{"compound": "Na2LiNpO4", "space_group": "P2/m, no. 10", "method": "r2SCAN", "electron mass (along b) [m_e]": 2.9}
{"compound": "KAgGaF6", "space_group": "C2, no. 5", "method": "r2SCAN", "electron mass (along b) [m_e]": 11, "electron mass (at 12° from the normal to the bc plane) [m_e]": 17}